{"compound": "ordered Fe2As0.5P0.5", "space_group": "Imma, #74", "method": "PBEsol", "remark": "not the ground state; doubtful: it relaxed to a cell whose proportions differ from the given one's by over 8%", "net magnetic moment μ [μB per atom]": 0.94}